Simulation summary

Q: What does rev-vdW-DF2//r2SCAN+rVV10 give for the etch step (*O)3Si(OH) + HF(g) + H2O(g) → (*O)2SiF(OH) + *OH + H2O(g) (HF breaking the Si-O back bond, with H2O as the proton's relay) on a-SiO2 surface, OH coverage 4.1 nm⁻² (Si site, starting Si-O bonds (Å): 1.60, 1.63, 1.64, 1.64, cell 1.45 nm²) (remark: r2SCAN+rVV10 missed its lab check on barriers; a better way to the gas may need less; a higher saddle may lie on the way; one patch of a glass that a learned potential made; one site of one small amorphous model; the surface is metastable, as it has a lower form)?
A: The overall activation barrier including product desorption (maximum energy increase from any state to a subsequent one) is 1.47 eV.

Q: What does RPBE on rescaled rev-vdW-DF2 geometries give for out-diffusion of H at the ferromagnetically ordered Co(0001) surface (H coverage 14.7 atoms/nm² (7 per cell), most weakly bound atom moving from its most stable subsurface site (depth ≤ 2.15 Å) to its most stable surface site, the rest staying adsorbed) (remark: not checked against measurements; the saddle leads to a state with another adatom moved)?
A: The overall electronic energy barrier (w/o ZPVE) is 0.18 eV.

Task: estimate the RPBE on rescaled rev-vdW-DF2 geometries result for inward diffusion of F at the Mo(111) surface (the most weakly bound atom of an adsorbed layer of 5.8 F atoms/nm² (3 per cell), with the others left on the surface, from its most stable site up to 2.15 Å deep to that 2.15 to 4.3 Å deep) (remark: not checked against measurements).
Answer: overall electronic energy barrier (w/o ZPVE) 0.28 eV

Task: estimate the rev-vdW-DF2 result for inward migration of atomic oxygen at the (110) surface of tungsten (5.3 O/nm² (3/cell), weakest-bound adatom, surface → subsurface (≤ 2.15 Å deep), most stable site of each, rest on the surface) (remark: not checked against measurements; the saddle leads to a state with another adatom moved).
Answer: overall electronic energy barrier (w/o ZPVE) 4.11 eV, ΔZPE‡ -0.01 eV and attempt frequency ν0 (T = 300 °C) 5.7e+12 s⁻¹

Q: What does HSE06-D3(BJ)//r2SCAN+rVV10 give for the etch step *Hf + *OH + HF(g) + HF(g) → *Hf-F + HF(g) + H2O(g) (HF turning OH into H2O, with a second HF as the proton's relay) on hydroxylated monoclinic HfO2 (-111) surface with 2.3 terminal OH/nm² and 2.3 bridging OH/nm² (surface unit cell of 1.31 nm²) (remark: not checked against measurements; a better way to the gas may need less; no saddle was found)?
A: The overall activation barrier including product desorption (maximum energy increase from any state to a subsequent one) is 2.28 eV.

Task: estimate the RPBE//r2SCAN+rVV10 result for the ligand transfer F* + BF2Cl → Cl* + BF3, which hands Cl to a top Zn atom (originally bonded to 4 F and 1 O) on fluorinated (10-10) facet of wurtzite-phase ZnO carrying 11.9 F per square nanometre (surface unit cell of 1.34 nm²) (remark: r2SCAN+rVV10 missed its lab check on barriers; no saddle was found; the barrier from the intact adsorbed state is unknown; the surface is metastable, as it has a lower form).
Answer: overall activation barrier including product desorption (maximum energy increase from any state to a subsequent one) 0.00 eV

Q: What does r2SCAN+rVV10 give for the ligand transfer F* + BCl3 → Cl* + BFCl2, which hands Cl to a top Hf atom (originally bonded to 6 F; already with 1 Cl in place of as many F) on (100) HfF4 (surface unit cell of 1.52 nm²) (remark: this method missed its lab check on barriers; a more strongly bound state lies off this path; no saddle was found)?
A: The overall activation barrier including product desorption (maximum energy increase from any state to a subsequent one) is 0.55 eV.

Q: What does rev-vdW-DF2 give for outward diffusion of F at the Si/Ti-terminated Ti5Si3(0001) surface (the most weakly bound atom of an adsorbed layer of 4.2 F atoms/nm² (2 per cell), with the others left on the surface, from its most stable site up to 2.15 Å deep to that on the surface) (remark: not checked against measurements; run without spin, though it may be magnetic; the saddle leads to a state with another adatom moved)?
A: The overall electronic energy barrier (w/o ZPVE) is 0.90 eV, the ΔZPE‡ is 0 eV and the attempt frequency ν0 (T = 300 °C) is 3.3e+12 s⁻¹.